MgCu₆Ge₂ (magnesium copper germanide) in P4/mmm / r²SCAN / distance between the nearest copper and germanium atoms 2.38 Å / NN Cu–Cu separation 2.49 Å / distance between the nearest magnesium and germanium atoms 3.06 Å
Y₁₀IrSb₅ (yttrium iridium antimonide) in Pmc2₁, 121Sb Mössbauer spectrum / r2SCAN+rVV10 / average isomer shift relative to InSb 1.75 mm/s
CsSr₂NpO₅ (cesium strontium neptunium oxide) in Immm / r²SCAN / distance between the nearest neptunium and oxygen atoms 2.12 Å / distance between the nearest strontium and oxygen atoms 2.44 Å / distance between the nearest cesium and oxygen atoms 3.23 Å
C₅H₉N₅S in P2₁/c / r2SCAN+rVV10 shifted to the HSE06 gap / E_onset (direct absorption, α = 1/μm) 4.51 eV / calculated optical absorption onset relative to Eg 0.05 eV / E_onset (direct absorption, α = 10/μm) 4.63 eV / optical absorption coefficient for vertical transitions at a wavelength of 589 nm 0.00 per μm / maximum theoretical PV efficiency for a 0.5-micrometer-thick absorber (direct absorption only) 0.0 %
K3SrEu2O6 in C2/m / r²SCAN / formation enthalpy -2.39 eV per atom
La3Rh2Pt7 in R-3m / r²SCAN / unscreened intraband plasma energy 2.82 eV / minimum unscreened plasma energy over polarizations 2.16 eV / −Re(ε)/Im(ε) at a wavelength of 633 nm 0.21 / solar energy absorption of an opaque layer 38 % / T_lum (film thickness 10 nm) 19 % / hyperbolic window width 0.00 eV
V₆Mo₅Si (vanadium molybdenum silicide) in Immm / r²SCAN (remark: metallic, and in good metals electrons carry most of the heat) / B/G ratio 2.72 / longitudinal sound velocity 6.55 km s⁻¹ / transverse sound velocity 3.25 km s⁻¹ / Debye-averaged speed of sound 3.65 km s⁻¹ / Debye temperature θD 450 K / theoretical minimum κL 1.2 W/m·K
NaLa(SO4)2·H2O in P3121 / HSE06 / calculated VBM–CBM gap 7.74 eV
ilmenite-type CuVO3 in R-3 / r²SCAN / C11 300 GPa / C12 158 GPa / C13 105 GPa / C33 215 GPa / C44 18.4 GPa / C14 16.1 GPa
CuMn5S8 in F-43m / r²SCAN / mean Bader basin volume V_Bader of Cu 13.9 Å^3 / mean Bader basin volume V_Bader of Mn 10.5 Å^3 / mean Bader basin volume V_Bader of S 23.2 Å^3
Gd₂SCl₄ in C2/c / r²SCAN / C46 5.8 GPa
Mg₃Ga₂S₆ (magnesium gallium sulfide) in R3 / r²SCAN / electric field gradient Vzz at Mg -1.35 ×10²¹ V/m² / asymmetry parameter of the electric field gradient at Mg 0.31 / absolute value of eQV_zz/h at the magnesium nucleus 6.47 MHz / frequency of the uppermost Mg NQR line 1.91 MHz
sodium metagallate in Pna2₁ / r2SCAN shifted to the HSE06 gap / E_onset (direct absorption, α = 1/μm) 4.69 eV / calculated optical absorption onset relative to Eg 0.03 eV / E_onset (direct absorption, α = 10/μm) 5.16 eV / optical absorption coefficient for vertical transitions at a wavelength of 589 nm 0.00 per μm / maximum theoretical PV efficiency for a 0.5-micrometer-thick absorber (direct absorption only) 0.0 %
C₈H₁₈F₆O₆P₂S₂ in R3̄m / r²SCAN / non-SOC r2SCAN band gap 5.61 eV
LuBiO₄ (lutetium bismuth oxide) in P2₁/c / r²SCAN / 5d-projected electron count per Lu site in the occupied bands 1.1 / band center ε_5d − E_VBM of occupied Lu states -2.40 eV / 4f-projected electron count per Lu site in the occupied bands 14 / band center ε_4f − E_VBM of occupied Lu states -1.55 eV / 6s-projected electron count per Bi site in the occupied bands 1.0 / band center ε_6s − E_VBM of occupied Bi states -8.70 eV
MgFe3Rh4 in R-3m / r²SCAN / spectral reflectance R(λ) at 450 nm 62 % / spectral reflectance R(λ) at 550 nm 60 % / spectral reflectance R(λ) at 633 nm 59 % / spectral reflectance R(λ) at 650 nm 60 %